DFT results

tetragonal LaAuGa₂Al₄ [P4/mmm, No. 123], substitutional mercury impurity at the gallium site, on 1 of 8 sublattice sites | r²SCAN+SOC | density of states within about 0.4 eV of the Fermi level: 0.213 states/eV per atom
trigonal FeCo₁₁Ni₃Cu₃ [P3, No. 143], large pair separation | r2SCAN | density of states within about 0.4 eV of the Fermi level: 0.764 states/eV per atom | spin polarisation near the Fermi level: -64.42 % | net spin moment of the cell: 48.42 μB | largest spin moment on one atom: 2.869 μB | interaction energy of the pair (negative for attraction): -0.039 eV
orthorhombic Nb₂CN [Cmc2₁, No. 36], neutral carbon-on-nitrogen antisite, 32 atoms/cell | LDA | density of states within about 0.4 eV of the Fermi level: 0.569 states/eV per atom
tetragonal HfAuAg [P4/nmm, No. 129], neutral hafnium vacancy, 24 atoms/cell | PBEsol | density of states within about 0.4 eV of the Fermi level: 0.529 states/eV per atom
tetragonal SrPtAl₆ [P4/mmm, No. 123] | r2SCAN (remark: doubtful) | density of states within about 0.4 eV of the Fermi level: 0.254 states/eV per atom
trigonal Ga₇AlN₅P₃ [P3m1, No. 156], substitutional oxygen impurity at the nitrogen site (site 5 of 5), on 1 of 15 sublattice sites | r2SCAN | density of states within about 0.4 eV of the Fermi level: 0.059 states/eV per atom
tetragonal Y₂MnCuC [P4/mmm, No. 123], neutral copper vacancy, 30 atoms/cell | r2SCAN (remark: not the ground state) | density of states within about 0.4 eV of the Fermi level: 0.560 states/eV per atom | spin polarisation near the Fermi level: -15.65 % | net spin moment of the cell: 16.33 μB | largest spin moment on one atom: 3.105 μB
AgS2 [Pa-3], neutral Ag vacancy, 24-atom cell | r²SCAN+D4 | density of states within about 0.4 eV of the Fermi level: 0.432 states/eV per atom